Simulation summary

bare monoclinic-phase HfO2 (-111) substrate, Cl atom (in Cl3Ge; bonded to Ge) of reacted GeCl4 (split into Cl3Ge (on Hf and O) and Cl (on Hf)), at a coverage of 0.76/nm² by r²SCAN+rVV10 (remark: other products may be lower) -> length of the Cl–Ge bond 2.10 angstrom, z − z(top heavy atom of the adsorbate-free surface) 3.2 angstrom